Computed values

HfTi3N4 (I4/mmm), neutral Ti vacancy defect (v_Ti) (site 2 of 2), supercell of 32 atoms
functional: PBEsol
density of states within about 0.4 eV of the Fermi level: 0.368 states/eV per atom

PdZn3 (C2/m)
functional: HSE06
density of states within about 0.4 eV of the Fermi level: 0.236 states/eV per atom

Ti8C3N2 (C2/m), Bi substituting for Ti (next to 3 C and 1 N), 1 in 16
functional: HSE06
density of states within about 0.4 eV of the Fermi level: 0.385 states/eV per atom

NbV4Pt5 (P4/mmm), Au dopant on a Pt site (Au_Pt) (site 3 of 3), dopant: Au, 10%
functional: TM
density of states within about 0.4 eV of the Fermi level: 0.841 states/eV per atom

Mg4Pd5Au4 (P-1), Fe dopant on a Pd site (Fe_Pd) (next to 3 Au, 5 Mg and 4 Pd), 1/10 substitution
functional: LDA
density of states within about 0.4 eV of the Fermi level: 0.437 states/eV per atom
spin polarisation near the Fermi level: -24.76 %
net spin moment of the cell: 3.199 μB
largest spin moment on one atom: 2.983 μB

Cu11Sb3 (Pm), neutral Cu vacancy defect (v_Cu) (site 4 of 11), supercell of 28 atoms
functional: HSE06
density of states within about 0.4 eV of the Fermi level: 0.208 states/eV per atom

SrCa3Au4 (P4/mmm), neutral Ca vacancy defect (v_Ca) (site 1 of 3), supercell of 32 atoms
functional: HSEsol
density of states within about 0.4 eV of the Fermi level: 0.532 states/eV per atom

Fe6CoNi5 (P4/mmm), Ir substituting for Co, 1 in 4
functional: r2SCAN
density of states within about 0.4 eV of the Fermi level: 0.721 states/eV per atom
spin polarisation near the Fermi level: -61.42 %
net spin moment of the cell: 88.02 μB
largest spin moment on one atom: 2.989 μB

A15 Mo3Si (Pm-3n)
functional: r²SCAN+SOC
density of states within about 0.4 eV of the Fermi level: 0.462 states/eV per atom

Hf2TaS5Te (P1)
functional: HISS
density of states within about 0.4 eV of the Fermi level: 0.266 states/eV per atom

Fe2PtNi2 (P4mm), Al dopant on a Ni site (Al_Ni) (site 1 of 4), dopant: Al, 12.5%
functional: LDA
density of states within about 0.4 eV of the Fermi level: 1.043 states/eV per atom
spin polarisation near the Fermi level: -34.51 %
net spin moment of the cell: 25.27 μB
largest spin moment on one atom: 2.608 μB

Ga6Sn (P4/nbm)
functional: HSE06
density of states within about 0.4 eV of the Fermi level: 0.326 states/eV per atom

SrCaRu2Ge2 (P4mm)
functional: optB88-vdW
density of states within about 0.4 eV of the Fermi level: 0.430 states/eV per atom

Mg7Sb (P-6m2), In dopant on a Mg site (In_Mg) (site 2 of 3), 1/42 substitution
functional: r2SCAN
density of states within about 0.4 eV of the Fermi level: 0.347 states/eV per atom

W7Mo (R-3m)
functional: PBEsol
density of states within about 0.4 eV of the Fermi level: 0.498 states/eV per atom

In3GaNAs3 (P1), Pb substituting for Ga, 1 in 4
functional: r2SCAN
density of states within about 0.4 eV of the Fermi level: 0.108 states/eV per atom

La2Pd4NiSb3 (P-4m2)
functional: optB88-vdW
density of states within about 0.4 eV of the Fermi level: 0.824 states/eV per atom

ScPdAg (I4mm), Pt dopant on a Pd site (Pt_Pd), 1/9 substitution
functional: HSE06
density of states within about 0.4 eV of the Fermi level: 0.444 states/eV per atom

Ti7MoC4 (R3m), neutral C vacancy defect (v_C) (next to 6 Ti), supercell of 24 atoms
functional: r²SCAN-L
density of states within about 0.4 eV of the Fermi level: 0.801 states/eV per atom

Sr2Au3Ga (Pmm2), neutral Au vacancy defect (v_Au) (next to 1 Au and 2 Ga), supercell of 24 atoms
functional: LDA
density of states within about 0.4 eV of the Fermi level: 0.522 states/eV per atom

PdZn2F6 (P-31m), neutral interstitial H (H_i), supercell of 27 atoms
functional: WC
remark: doubtful: a missing or small moment may come from starting with too little spin, or none
density of states within about 0.4 eV of the Fermi level: 0.494 states/eV per atom

Ta2W3Mo2 (C2/m), neutral N interstitial, 28-atom cell
functional: HSE06
density of states within about 0.4 eV of the Fermi level: 0.391 states/eV per atom

Nb3WV2C6 (Pm), neutral C vacancy defect (Va_C) (site 5 of 6), supercell of 24 atoms
functional: HSE06
density of states within about 0.4 eV of the Fermi level: 0.300 states/eV per atom

V2CS (R-3m), I dopant on a S site (I_S), 1/7 substitution
functional: PBEsol
density of states within about 0.4 eV of the Fermi level: 0.698 states/eV per atom

TaW2SnS8, sheet
functional: r²SCAN+SOC
density of states within about 0.4 eV of the Fermi level: 0.268 states/eV per atom

IrPdSi (F-43m), neutral Pd vacancy defect (v_Pd), supercell of 48 atoms
functional: PBEsol
density of states within about 0.4 eV of the Fermi level: 0.403 states/eV per atom

RuZn3 (I4/mmm)
functional: GAM
density of states within about 0.4 eV of the Fermi level: 0.462 states/eV per atom

Cu3SbS4 (Pmn21), Nb dopant on a Sb site (Nb_Sb), 1/4 substitution
functional: HSEsol
density of states within about 0.4 eV of the Fermi level: 0.015 states/eV per atom

Ni2CuSn (Pmmm)
functional: HSEsol+SOC
density of states within about 0.4 eV of the Fermi level: 0.388 states/eV per atom

Ni6Zn2C (Fm-3m), Al dopant on a Zn site (Al_Zn), 1/8 substitution
functional: r2SCAN
density of states within about 0.4 eV of the Fermi level: 0.357 states/eV per atom

Sc5Sb3S (P-31m), N substituting for S, 1 in 6
functional: PBEsol
density of states within about 0.4 eV of the Fermi level: 0.706 states/eV per atom

Nb2V3Fe (P63/mmc), neutral vanadium vacancy defect (Va_V), supercell of 36 atoms
functional: r2SCAN
density of states within about 0.4 eV of the Fermi level: 0.960 states/eV per atom